[r2SCAN+rVV10] α-cristobalite SiO2(101) with 4.9 single silanols per nm², loss peak (mostly the O-H stretch of weakly hydrogen-bonded OH bonded to Si) in the infrared difference spectrum (after less before, reacting groups only, field normal to the surface, 20 cm-1 line width) of the step Zr-O-H* + HfCl4 → Zr-O-HfCl3* + HCl (earlier: ZrCl4 binds at O-H and loses Cl as HCl, then H2O replaces the grafted group's Cl with OH, releasing HCl (three times)), 1.6 nm² cell (remark: such values missed their lab check in r2SCAN+rVV10; the product may have lower forms): band position (harmonic approximation) = 3752 cm-1
[DFT (PBEsol)] Ru(0001) covered by a quarter monolayer of hcp-hollow O in a (2×2) structure, band of the C-H stretch of CH3 bonded to three Ru (the lower in wavenumber of 2 such; one mode per cell) at the reacting site after the step AlMe3 → AlMe2* + Me*, simulation cell of 1.0 nm² (remark: such values missed their lab check in r2SCAN+rVV10; the product may have lower forms): band position (harmonic approximation) = 2385 cm-1
[DFT (PBEsol)] hydroxylated monoclinic HfO2(-111), with 2.3 terminal OH and 2.3 bridging OH per nm², band of the antisymmetric Hf-O stretch of O bonded to three Hf and Mo (mixed with the symmetric Mo-F stretch of F bonded to Hf and Mo; the 2nd highest in wavenumber of 3 such; one mode per cell) at the reacting site after the step O-MoF5* + H2O → O-MoF4(OH)* + HF (earlier: MoF6 binds at O-H and loses F as HF), 1.3 nm² cell (remark: such values missed their lab check in r2SCAN+rVV10; other bonds also changed, which the equation doesn't show; the product may have lower forms): band position (harmonic approximation) = 525 cm-1
[DFT (PBEsol)] bare Mo(110), band of the rock of CH3 bonded to three Mo (the lower in wavenumber of 2 such; one mode per cell) at the reacting site after the step OMe* → O* + CH3* (earlier: OMe is adsorbed alone), 1.1 nm² cell (remark: such values missed their lab check in r2SCAN+rVV10; the product may have lower forms): band position (harmonic approximation) = 475 cm-1